compound & symmetry & system & method & remark & surface energy [J/m²] \\
\hline
Ag$_{4}$AuRu$_{3}$(SO$_{4}$)$_{8}$(0 1 1) slab & P-1 & - & DFT-r2SCAN & perhaps lowered by a distortion & 0.4 \\
LaGaC$_{6}$(0001) slab & P6/mmm & - & r²SCAN+D4 & - & 0.2 \\
Nb$_{3}$Os$_{2}$Ir$_{3}$(1 0 1) slab & P4$_{2}$/n & - & DFT-r2SCAN & - & 2.8 \\
Ag$_{2}$CrO$_{4}$(0 0 1) slab & Fddd & NSP calculation & DFT-r2SCAN & - & 0.3 \\